## a-Si:H with 10 at.% H (H₁₂Si₁₀₈ model), reaction Si-H + H2 → Si-H + H2 of one molecule with one Si-H bond, at one 1.49 Å bond picked as typical, with the attacked Si bonded to 1 H and 3 Si, and the leaving H to 1 Si
rev-vdW-DF2 on r²SCAN+rVV10 geometries results
remark: not checked against measurements; a learned potential made the glass; some cells of the glass have a lower form
reactant complex energy with respect to the isolated molecule and the empty glass: 0.23 eV

## bare Pt(111), reaction MoCl5 → MoCl4* + Cl* at a full inhibitor layer of trimethoxy(propyl)silane (bound by Si(nPr)(OMe)3 → SiC6H15O3* + ½ H2; 1.8 per nm²), 1.67 nm² cell, gas at 10 Pa
transition-state theory on r²SCAN+rVV10 results
remark: not checked against measurements; from a constrained structure, not a true saddle; the inhibitors move aside, over an unknown barrier; the rate leaves out the wait in a deeper state, so may be far too fast; the top may be a constrained point on the way into the layer; with estimated vibrations
log10 of the reverse rate constant in s⁻¹ at 400 °C: 4.9

## LuMo6S8 (R-3), r2SCAN structure
r²SCAN + spin-orbit coupling results
⟨vF⟩: 2.06 ×10⁵ m/s

## gaseous GaClBr2⁻, doublet, anion of: dibromochlorogallium
ωB97X-D3(BJ) results
harmonic frequency 1 of 6 (lowest to highest): 72 cm^-1
harmonic frequency 2 of 6 (lowest to highest): 91 cm^-1
harmonic frequency 3 of 6 (lowest to highest): 116 cm^-1
harmonic frequency 4 of 6 (lowest to highest): 234 cm^-1
harmonic frequency 5 of 6 (lowest to highest): 257 cm^-1
harmonic frequency 6 of 6 (lowest to highest): 335 cm^-1

## bare C54-TiSi2(001) versus amorphous HfO2 with 6.7 OH per nm², initial uptake of MoO2Cl2 after the inhibitor acetylacetone (enol) (100 Pa; a full layer wherever it stays), precursor at 10 Pa
transition-state theory on r²SCAN+rVV10 (no better than guessing on published processes) results
remark: this method missed its lab check on sticking probabilities; first steps on ideal surfaces, not a film's selectivity; one patch of a glass that a learned potential made; the slab has a lower form; this approach missed its lab check on selectivity; uptake on HfO2 is rough; uptake on TiSi2(001) is rough
log₁₀ of the uptake-rate ratio of TiSi₂(001) to HfO₂ at 250 °C: 6.3

## one H substituting for O in amorphous In-Ga-Zn oxide (In:Ga:Zn = 1:4:1), mean of 6 sites with 1 In + 2 Ga neighbors, EF = E_CBM, relative to ½O₂ and ½H₂
DFT-HSE06 results
remark: a learned potential made the glass; not checked against measurements
E^f (q = +1): 3.58 eV

## amorphous SiO₂ film surface with an areal OH density of 4.1/nm², bis(ethylcyclopentadienyl)ruthenium adsorbed on a full inhibitor layer of bis(dimethylamino)dimethylsilane (bound by SiMe2(NMe2)2 + H* → SiC4H12N* + C2H7N; 2.1 per nm²), A = 1.45 nm² per cell
transition-state theory on rev-vdW-DF2//r²SCAN+rVV10 results
remark: not checked against measurements; one patch of a glass that a learned potential made; the slab has a lower form; with estimated vibrations
molecular desorption activation energy from the local Arrhenius slope at 250 °C: 0.64 eV
log10[k_des,mol (s⁻¹)] at 150 °C: 10.6
log10[k_des,mol (s⁻¹)] at 250 °C: 12.1
log10[k_des,mol (s⁻¹)] at 350 °C: 13.1

## amorphous In-Ga-Zn oxide (In:Ga:Zn = 1:3:2), Ga atom (bonded to 4 O at 1.82 to 1.89 Å) (the highest in coupling of 3 such), defect-free, quenched sample 1
LAK on r²SCAN geometries results
remark: such values missed their lab check; a learned potential made the glass
C_Q (e²qQ/h) of ⁷¹Ga: 22.3 MHz

## 4.5×10²⁰ cm⁻³ In-doped SiC (polytype 3C, F-43m, Si-site dopant fraction 0.926%), non-SOC calculation, ordered array of neutral impurities, host at its undoped r2SCAN lattice constants
TASK on r²SCAN geometries results
remark: not checked against measurements; its carriers are neither clearly free nor bound; the valence band edge is ill-defined
computed majority-spin in-gap impurity band centroid above the valence band edge: 0.06 eV
computed lower edge of the spin-up (majority) impurity band in the bandgap relative to EV: 0.03 eV
computed top of the majority-spin in-gap impurity band relative to the VBM: 0.11 eV
occupancy of the majority-spin in-gap impurity band: 71 %
In-projected weight of the in-gap impurity band (majority spin): 8 %
total projected weight on In's neighbors of the in-gap impurity states in the majority spin channel: 20 %

## gaseous Fe(CO)3(NCMe)⁺, quartet, cation of: (acetonitrile)tricarbonyliron
ωB97M-V//ωB97X-D3(BJ) results
remark: a ground state's spin is unsure
electronic spin-state splitting E_doublet − E_quartet: 0.16 eV

## amorphous Si₃N₄ (NH₂: 4.3 nm⁻², NH: 4.3 nm⁻²), C atom (bonded to 3 H and C) of intact adsorbed butanal, adsorbate coverage of 0.86 per nm²
HSE06 ΔSCF on r²SCAN+rVV10 geometries results
remark: not checked against measurements; one small patch, and a learned potential made the glass; the surface is metastable, as it has a lower form; at best metastable, as a reacted form is lower
core-level C 1s binding-energy shift (relative to C bonded to 3 H and C in gaseous butanal): -1.09 eV

## gaseous As(OH)3⁺, doublet, cation of: trihydroxyarsine
ωB97X-D3(BJ) results
Hirshfeld charge of the arsenic atom: 0.79 e
Hirshfeld charge on each OH ligand: 0.07 e
integrated spin density on the As atom (Hirshfeld partitioning): 0.48
Hirshfeld spin population on each OH ligand: 0.17

## tetragonal (P42/nmc) Hf0.5Zr0.5O2 with uncompensated vacancies on 1.56% of the O sites, clamped to the polar phase's (001) plane at 0% biaxial strain, in its own lowest orientation, one quasi-random Hf16Zr16O63 cell
r²SCAN+rVV10 results
remark: this method missed its lab check
⟨ε^S⟩, static relative permittivity: 67.8
clamped out-of-plane static dielectric constant with the c axis lying in the film plane: 93.6
smallest principal component of the clamped static dielectric tensor: 17.5
second-largest principal static permittivity at constant strain: 84.7
largest principal static εr at constant strain: 101.3

## thermal ALD of RhAl on Al/Rh-terminated RhAl(110) from [RhCl(CO)2]2, then Al(N(CH3)2)3, then H2, doses: 10 Pa for 2 s then 100 Pa for 10 s then 100 Pa for 10 s, with 5 s purges
a mean-field microkinetic model on optB88-vdW//rev-vdW-DF2 (worse than guessing on published processes) results
remark: this model missed its lab check; growth from the precursor alone may be false; the model has no sink for the precursor's carbon, so any that stays limits growth; self-limited growth, off the film's composition, with solid C favoured
net Al gain per ALD cycle at a substrate temperature of 100 °C: 0.26 atoms/nm²
net Rh gain per ALD cycle at a substrate temperature of 100 °C: 0.45 atoms/nm²

## amorphous TiO₂ film surface with an areal OH density of 4.1/nm², reaction Ru(PhEt)(Et-chd) → Ru(PhEt)* + Et-chd (Ru(PhEt)(Et-chd) = (1-ethyl-1,4-cyclohexadiene)(ethylbenzene)ruthenium), 10 Pa gas pressure, 1.46 nm² cell
transition-state theory on HSE06-D3(BJ)//r²SCAN+rVV10 results
remark: r2SCAN+rVV10 missed its lab check on sticking probabilities; a higher saddle may lie on the way; a lower path may exist; an upper limit; crowded by its periodic images; its electronic state is in doubt; may be too low, as electrons probably enter the slab's coarsely sampled conduction band; one patch of a glass that a learned potential made
Arrhenius parameter Ea for the rate constant from the adsorbed state at 250 °C: 1.54 eV
lg(k/s⁻¹) for the reaction starting from the adsorbed state, 250 °C: -2.0

## electron-induced ion-pair dissociation of gaseous Rh(CO)₂(NO) into CO⁺ and Rh(CO)(NO)⁻
ωB97M-V//ωB97X-D3(BJ) results
remark: not checked against measurements; spin-contaminated
thermodynamic threshold (T = 0 K): 14.12 eV